Q: What does r²SCAN give for the (0001) surface of ScNi3Cu2 [P63mc] (slab: large)?
A: The adsorption energy of NH by r2SCAN is -0.98 eV, the adsorption energy of N2 by r2SCAN is -0.71 eV and the adsorption energy of NH less that of N2 by r2SCAN is -0.27 eV.